Computed values

When tetragonal IrHfSi5 (P4/mmm, No. 123) is calculated with r²SCAN, the theoretical density is 7.850 g/cc, the mean distance to the closest neighbouring atom is 2.552 Å, the unit-cell parameter a is 4.030 Å, the unit-cell parameter c is 6.656 Å and the mean first-shell distance at the Si site is 2.763 Å.
When Fe2Sn (P-3m1) is calculated with PBEsol, the theoretical density is 9.324 g/cc, the mean distance to the closest neighbouring atom is 2.561 Å, the unit-cell parameter a is 4.257 Å, the unit-cell parameter c is 5.228 Å and the average Sn-site bond length (8 nearest neighbors) is 2.605 Å.
When CoPt4Ni8 (C2/m) is calculated with PBEsol, the theoretical density is 13.99 g/cc, the mean distance to the closest neighbouring atom is 2.530 Å, the unit-cell parameter a is 8.141 Å, the lattice parameter b is 3.627 Å, the unit-cell parameter c is 10.56 Å and the β angle of the conventional unit cell is 94.67 °.
We ran r²SCAN on cubic NbTaPbBaO6 (F-43m, No. 216) and found that its theoretical density is 8.745 g/cc, its mean distance to the closest neighbouring atom is 2.197 Å, its unit-cell parameter a is 8.156 Å and its average Pb-site bond length (12 nearest neighbors) is 2.884 Å.
We ran r²SCAN on orthorhombic SnPtCd2 (Cmc21, No. 36) and found that its theoretical density is 10.62 g/cc, its mean distance to the closest neighbouring atom is 2.774 Å, its unit-cell parameter a is 4.038 Å, its lattice parameter b is 9.761 Å, its unit-cell parameter c is 8.547 Å and its mean first-shell distance at the Cd site is 3.184 Å.
When hexagonal ZnCuRhY3In3 (P-62c, No. 190) is calculated with r²SCAN, the theoretical density is 7.279 g/cc, the mean distance to the closest neighbouring atom is 2.850 Å, the unit-cell parameter a is 7.448 Å, the unit-cell parameter c is 8.007 Å and the average In-site bond length (12 nearest neighbors) is 3.116 Å.
We ran r²SCAN on cubic CoFe3N4 (P-43m, No. 215) (+1.5% isotropic strain within the (001) plane) and found that its theoretical density is 6.227 g/cc, its mean distance to the closest neighbouring atom is 1.824 Å, its d_min(Fe–first shell) is 1.818 Å, its maximum first-shell Fe–neighbour separation r_max is 1.821 Å and its out-of-plane strain normal to (001) is -1.922 %.
We ran r2SCAN+rVV10 on hexagonal Ta2WSe6 (P-6m2, No. 187) and found that its theoretical density is 8.397 g/cc, its mean distance to the closest neighbouring atom is 2.576 Å, its unit-cell parameter a is 3.406 Å, its unit-cell parameter c is 20.06 Å and its average Ta-site bond length (6 nearest neighbors) is 2.586 Å.
We ran r2SCAN+rVV10 on SiTe (Cmc21) (started as P21) and found that its theoretical density is 4.499 g/cc, its mean distance to the closest neighbouring atom is 2.454 Å, its unit-cell parameter a is 3.842 Å, its lattice parameter b is 14.71 Å, its unit-cell parameter c is 4.066 Å and its closest interatomic contact involving silicon is 2.368 Å.
We ran HSE06 on rhombohedral ZrCdO3 (R-3c, No. 167) and found that its theoretical density is 6.453 g/cc, its mean distance to the closest neighbouring atom is 2.117 Å, its unit-cell parameter a is 5.594 Å, its unit-cell parameter c is 14.34 Å and its average Cd-site bond length (3 nearest neighbors) is 2.186 Å.
When Heusler MnCo2Si (Fm-3m) (+1.6% biaxial strain in the (001) plane) is calculated with PBEsol, the theoretical density is 7.652 g/cc, the mean distance to the closest neighbouring atom is 2.420 Å, the d_min(Si–first shell) is 2.420 Å, the maximum first-shell Si–neighbour separation r_max is 2.420 Å and the out-of-plane strain normal to (001) is -1.706 %.
When tetragonal GaInCu2Ni4 (I4/mmm, No. 139) is calculated with r²SCAN, the theoretical density is 9.310 g/cc, the mean distance to the closest neighbouring atom is 2.551 Å, the unit-cell parameter a is 5.314 Å, the unit-cell parameter c is 6.901 Å and the average Ni-site bond length (12 nearest neighbors) is 2.586 Å.
We ran r²SCAN on Cu4Ni (I4/mmm) and found that its theoretical density is 9.283 g/cc, its mean distance to the closest neighbouring atom is 2.493 Å, its unit-cell parameter a is 2.513 Å, its unit-cell parameter c is 17.73 Å and its average Cu-site bond length (12 nearest neighbors) is 2.516 Å.
We ran HSE06 on monoclinic GaMg2SbN4 (Pm, No. 6) and found that its theoretical density is 4.775 g/cc and its mean distance to the closest neighbouring atom is 1.983 Å.
We ran r²SCAN on hexagonal NbYCN (P-6m2, No. 187) and found that its theoretical density is 6.770 g/cc, its mean distance to the closest neighbouring atom is 2.302 Å, its unit-cell parameter a is 3.239 Å, its unit-cell parameter c is 11.22 Å and its average Y-site bond length (6 nearest neighbors) is 2.415 Å.
We ran r2SCAN+D3(BJ) on monoclinic Pt2VHfSe8 (P2/m, No. 10) (AFM, alternating (010) planes) and found that its theoretical density is 7.812 g/cc and its mean distance to the closest neighbouring atom is 2.537 Å.
We ran PBEsol on tetragonal YSi2 and found that its theoretical density is 4.294 g/cc, its mean distance to the closest neighbouring atom is 2.561 Å, its unit-cell parameter a is 3.930 Å, its unit-cell parameter c is 14.53 Å and its average Y-site bond length (12 nearest neighbors) is 3.060 Å. In experiments on it, the density is 4.39 g/cm³ (tetragonal, theoretical density) and a = 4.04, c = 13.42 Å (alpha-ThSi2 type).
We ran PBEsol on orthorhombic TaNaO3 (Pnma, No. 62) and found that its theoretical density is 7.100 g/cc, its mean distance to the closest neighbouring atom is 2.066 Å, its unit-cell parameter a is 5.532 Å, its lattice parameter b is 7.787 Å, its unit-cell parameter c is 5.471 Å and its closest interatomic contact involving tantalum is 1.982 Å. In the lab, it shows a density of 7.119 g/cm³ (perovskite type, X-ray cell volume) and a = 3.88 Å (perovskite, slightly distorted cubic, 298 K, pseudocubic cell, on the paper's own axes).
We ran PBEsol on 2H-CuGaO2 (P63/mmc) and found that its theoretical density is 6.271 g/cc, its mean distance to the closest neighbouring atom is 1.882 Å, its unit-cell parameter a is 2.974 Å, its unit-cell parameter c is 11.43 Å and its average Cu-site bond length (2 nearest neighbors) is 1.845 Å. Experimentally, CuGaO2 (R-3m) has a density of 6.034 g/cm³ (X-ray).
We ran r²SCAN on rhombohedral Hg6MgTe7 (R3m, No. 160) and found that its theoretical density is 7.123 g/cc, its mean distance to the closest neighbouring atom is 2.837 Å, its unit-cell parameter a is 4.647 Å, its unit-cell parameter c is 79.33 Å and its average Hg-site bond length (4 nearest neighbors) is 2.847 Å.
When cubic CoNbTaTi (F-43m, No. 216) is calculated with r²SCAN, the theoretical density is 10.34 g/cc, the mean distance to the closest neighbouring atom is 2.707 Å, the unit-cell parameter a is 6.253 Å and the average Nb-site bond length (8 nearest neighbors) is 2.707 Å.
We ran r²SCAN on hexagonal Au5Mo (P-62m, No. 189) and found that its theoretical density is 17.38 g/cc, its mean distance to the closest neighbouring atom is 2.809 Å, its unit-cell parameter a is 4.948 Å, its unit-cell parameter c is 4.869 Å and its average Au-site bond length (12 nearest neighbors) is 2.902 Å.
We ran r²SCAN on orthorhombic Bi2MgO6 (Cmmm, No. 65) and found that its theoretical density is 7.690 g/cc, its mean distance to the closest neighbouring atom is 2.074 Å, its unit-cell parameter a is 6.744 Å, its lattice parameter b is 6.937 Å and its unit-cell parameter c is 9.937 Å.
We ran r2SCAN+D3(BJ) on hexagonal Ta3WSe8 (P-6m2, No. 187) and found that its theoretical density is 8.621 g/cc, its mean distance to the closest neighbouring atom is 2.577 Å, its unit-cell parameter a is 3.412 Å, its unit-cell parameter c is 25.95 Å and its average Ta-site bond length (6 nearest neighbors) is 2.585 Å. In experiments on W0.25Ta0.75Se2 (alloy, CdCl2 type, R-3m), the density is 8.79 g/cm³ (powder, X-ray density).
We ran r²SCAN on trigonal Mg7HgS6Se2 (P3m1, No. 156) and found that its theoretical density is 3.133 g/cc, its mean distance to the closest neighbouring atom is 2.468 Å, its unit-cell parameter a is 4.073 Å, its unit-cell parameter c is 26.60 Å and its average Mg-site bond length (4 nearest neighbors) is 2.487 Å.
We ran r²SCAN on Cu2HgGeSe3Te (Aem2) and found that its theoretical density is 6.466 g/cc, its mean distance to the closest neighbouring atom is 2.465 Å, its unit-cell parameter a is 8.354 Å, its lattice parameter b is 8.324 Å and its unit-cell parameter c is 11.30 Å.
When orthorhombic Pb2CaSrTe4 (Cmmm, No. 65) is calculated with HSE06, the theoretical density is 6.273 g/cc and the mean distance to the closest neighbouring atom is 3.237 Å.
We ran PBEsol on NpN (P63mc) and found that its theoretical density is 11.88 g/cc, its mean distance to the closest neighbouring atom is 2.244 Å, its unit-cell parameter a is 3.698 Å, its unit-cell parameter c is 5.925 Å and its closest interatomic contact involving neptunium is 2.244 Å. Measurements on NpN (NaCl type, Fm-3m) find a density of 14.1 g/cm³.
We ran r2SCAN+D3(BJ) on NbSn2S4Se2 (P3m1) and found that its theoretical density is 4.920 g/cc, its mean distance to the closest neighbouring atom is 2.603 Å, its unit-cell parameter a is 3.535 Å, its unit-cell parameter c is 19.23 Å and its average Sn-site bond length (6 nearest neighbors) is 2.596 Å.
When rhombohedral RuO3 (R-3c, No. 167) is calculated with r²SCAN, the theoretical density is 5.662 g/cc, the mean distance to the closest neighbouring atom is 1.879 Å, the unit-cell parameter a is 4.849 Å, the unit-cell parameter c is 12.88 Å and the average Ru-site bond length (6 nearest neighbors) is 1.879 Å.
When tetragonal IrCaNaH6 (P42/mmc, No. 131) is calculated with HSE06, the theoretical density is 4.651 g/cc, the mean distance to the closest neighbouring atom is 1.864 Å, the unit-cell parameter a is 5.068 Å and the unit-cell parameter c is 7.265 Å.
We ran r2SCAN+D3(BJ) on AlGeS3 (P-31m) and found that its theoretical density is 3.245 g/cc, its mean distance to the closest neighbouring atom is 2.271 Å, its unit-cell parameter a is 6.021 Å, its unit-cell parameter c is 6.384 Å and its average Al-site bond length (6 nearest neighbors) is 2.457 Å.